| crystal | space group | case | method | remark | result |
|---|---|---|---|---|---|
| trigonal V2N (divanadium nitride) | P-31m, No. 162 | C diffusing interstitially, via kick-out of N by C, along the fastest direction [001], p(CH4) = p(H2) = 1 bar, assuming a dilute solution and no compound formation | r2SCAN + harmonic transition-state theory | not checked against measurements; the lowest interstitial has a host atom off its site, which may take a high barrier to reach; in the undisturbed crystal it would dissolve less, bind to vacancies more strongly and perhaps move faster; one saddle of the network is mostly a move of host atoms, with an assumed prefactor | log10 P (permeability in atoms/m/s, T = 100 °C) -19.1 |
| cubic Mo3Al | Pm-3n, No. 223 | Ar diffusing interstitially, at 1 bar Ar, assuming a dilute solution and no compound formation | RPBE + harmonic transition-state theory on rescaled r2SCAN geometries and vibrations | not checked against measurements | log10 P (permeability in atoms/m/s, T = 100 °C) -160.8; log10 P (permeability in atoms/m/s, T = 400 °C) -82.5; log10 P (permeability in atoms/m/s, T = 800 °C) -46.2 |